Computed values

[HSE] N on O's site near the interface of amorphous HfO2 on amorphous SiO2, 1.3 Å into the amorphous HfO2 from interface 1, at a site bonded to 3 Hf (remark: one site in one model; a metastable level; includes a wider rearrangement of the stack; not converged with the cell's size; this method missed its lab check): vertical level above valence band of amorphous HfO2 (charge +2 to +1) = 3.87 eV, relaxation energy after the vertical transition (charge +2 to +1) = 1.37 eV, vertical level above valence band of amorphous HfO2 (charge +1 to +2) = 1.13 eV, relaxation energy after the vertical transition (charge +1 to +2) = 1.37 eV, mass-weighted displacement ΔQ between the charge states (+2/+1) = 3.4 amu^½ Å